First-principles data

When BaFeO₆Se (space group P312) is calculated with rSCAN (remark: doubtful), the mh* (harmonic average over directions) is 3.042 m₀.